First-principles data

When one Ti atom on free-standing monolayer 1H-TaS2 with O in place of one S of the upper face (at the transition state for passing through) is calculated with rev-vdW-DF2, the distance of closest approach between Ti and Ta atoms is 2.67 angstrom and the sheet deformation energy is 4.97 eV.